Simulation summary

When MoPt2-type WPt2 (monocrystalline with (010) top facet, current flow along [100], zero surface specularity) is calculated with r2SCAN + a Boltzmann size-effect model (remark: not checked against measurements; its bulk resistivity comes from a calculation that missed its lab check), the ρ(295 K) of a square wire, w = h = 5 nm is 15.4 μΩ·cm, the ρ(295 K) of a square wire, w = h = 10 nm is 12.1 μΩ·cm and the ρ(295 K) of a square wire, w = h = 20 nm is 10.5 μΩ·cm.
When WNi4 (I4/m) (averaged over orientations, single crystal with fully diffuse surfaces) is calculated with r2SCAN + a Boltzmann size-effect model (remark: not checked against measurements; its bulk resistivity comes from a calculation that missed its lab check), the ρ(295 K) of a square wire, w = h = 5 nm is 54.5 μΩ·cm, the ρ(295 K) of a square wire, w = h = 10 nm is 40.8 μΩ·cm, the ρ(295 K) of a square wire, w = h = 20 nm is 34.0 μΩ·cm and the ρ(295 K) of a square wire, w = h = 50 nm is 30.2 μΩ·cm.
We ran r2SCAN + a Boltzmann size-effect model on B4 Nb3 (No. 71) (monocrystalline with (100) top facet, current flow along [010], zero surface specularity) (remark: not checked against measurements; its bulk resistivity comes from a calculation that missed its lab check) and found that its ρ(295 K) of a square wire, w = h = 5 nm is 35.3 μΩ·cm, its ρ(295 K) of a square wire, w = h = 10 nm is 22.6 μΩ·cm and its ρ(295 K) of a square wire, w = h = 20 nm is 16.1 μΩ·cm.
When Co1 Ge2 Y1 (No. 63) (monocrystalline with (101) top facet, current flow along [10-1], zero surface specularity) is calculated with r2SCAN + a Boltzmann size-effect model (remark: not checked against measurements; its bulk resistivity comes from a calculation that missed its lab check), the ρ(295 K) of a square wire, w = h = 5 nm is 32.0 μΩ·cm, the ρ(295 K) of a square wire, w = h = 10 nm is 23.5 μΩ·cm and the ρ(295 K) of a square wire, w = h = 20 nm is 19.4 μΩ·cm.
We ran r2SCAN + a Boltzmann size-effect model on In1 Pd2 (No. 62) (monocrystalline with (001) top facet, current flow along [010], zero surface specularity) (remark: not checked against measurements; its bulk resistivity comes from a calculation that missed its lab check) and found that its ρ(295 K) of a square wire, w = h = 5 nm is 28.3 μΩ·cm, its ρ(295 K) of a square wire, w = h = 10 nm is 19.1 μΩ·cm and its ρ(295 K) of a square wire, w = h = 20 nm is 14.4 μΩ·cm.